{"compound": "Si", "system": "Fe-B pair (Fe_i–B_Si), net spin 4 μB at charge +1 and 3 μB at charge 0", "method": "hybrid DFT (HSE06)", "remark": "the carrier changes its orbital on the way; such barriers missed their lab check, and real ones can be far lower", "nonradiative electron capture barrier in the Marcus approximation, charge state +1 before capture [eV]": 2.40, "non-radiative hole-capture barrier by Marcus theory, starting from charge state 0 [eV]": 0.00}
{"compound": "zinc-blende ZnS", "space_group": "F-43m", "system": "S on Zn's site, net spin 0 μB at charge 0 and 1 μB at charge -1", "method": "hybrid DFT (HSE06)", "remark": "the carrier changes its orbital on the way; one vibration describes it poorly; such barriers missed their lab check, and real ones can be far lower", "nonradiative electron capture barrier in the Marcus approximation, charge state 0 before capture [eV]": 0.02, "non-radiative hole-capture barrier by Marcus theory, starting from charge state -1 [eV]": 0.18}